gaseous MoO2Br by ωB97X-D3(BJ) => dipole moment 2.05 D
the bcc W(110) / 7 atomic planes of N-terminated rock-salt TaN(111) / bcc W(110) junction, listed from the bottom up, matched at 6:5:6 surface cells, strained by up to 1.3%, each crystal's close-packed rows turned from the last one's by 19° then 19° by PBEsol + spin-orbit coupling + Landauer transport (remark: the same calculation in r2SCAN missed its lab check on sharp joins of pure metals; an idealized interface; a lower structure may exist) => specific resistance 3.77 fΩ m², mean electron reflection probability 73.8 %, Landauer conductance per area 0.1958 ×10¹⁵ S/m²